{"compound": "Sr3Pd4As4 (strontium palladium arsenide)", "space_group": "Pmmm", "method": "r²SCAN", "G-modulus [GPa]": 37, "elastic modulus (E) [GPa]": 96}
{"compound": "Ag2MoTe4O12", "space_group": "C2/c", "method": "r²SCAN", "G-modulus [GPa]": 15, "elastic modulus (E) [GPa]": 40}
{"compound": "Ni3ZnB2 (nickel zinc boride)", "space_group": "C2/m", "method": "r²SCAN", "G-modulus [GPa]": 94, "elastic modulus (E) [GPa]": 247}
{"compound": "Tb3Rh2Cd3", "space_group": "P-62m", "method": "r²SCAN", "G-modulus [GPa]": 28, "elastic modulus (E) [GPa]": 75}
{"compound": "CdSe (cadmium selenide)", "space_group": "Fm-3m", "method": "r²SCAN", "G-modulus [GPa]": 34, "elastic modulus (E) [GPa]": 88, "experiment": "CdSe (P63mc): shear modulus = 15.3 GPa, Young's modulus = 42 GPa"}